DFT results

With r2SCAN+D3(BJ), we obtain for TaSnS2Se2 (space group Pm) an average DOS within approximately ±0.4 eV of the Fermi level of 0.309 states/eV per atom.
With r²SCAN, we obtain for vanadium on the molybdenum site in W4Mo (space group R-3m) (1/7 substitution) an average DOS within approximately ±0.4 eV of the Fermi level of 0.450 states/eV per atom.
With r2SCAN+D3(BJ)-ATM+SOC, we obtain for AuCuIn2 (space group P-3m1) an average DOS within approximately ±0.4 eV of the Fermi level of 0.394 states/eV per atom.
Calculations on phosphorus on the antimony site (P_{Sb}) (site 2 of 2) in Ga2AsSb (space group R3m) (1/8 substitution) with r²SCAN yield an average DOS within approximately ±0.4 eV of the Fermi level of 0.034 states/eV per atom.
With PBE, we obtain for Co3NiSi8 (space group Cmmm) an average DOS within approximately ±0.4 eV of the Fermi level of 0.255 states/eV per atom.
Calculations on a neutral cadmium self-interstitial (Cd_{i}) in Cd2SSe (space group R-3m) (28-atom host supercell) with PBE yield an average DOS within approximately ±0.4 eV of the Fermi level of 0.110 states/eV per atom.
With PBE+D3(BJ), we obtain for TaSeS (space group P3m1) an average DOS within approximately ±0.4 eV of the Fermi level of 0.464 states/eV per atom.
Calculations on chlorine on the selenium site (Cl_{Se}) (site 4 of 5) in Pt3TeSe5 (space group P3m1) (dopant: Cl, 20%) with LDA yield an average DOS within approximately ±0.4 eV of the Fermi level of 0.452 states/eV per atom.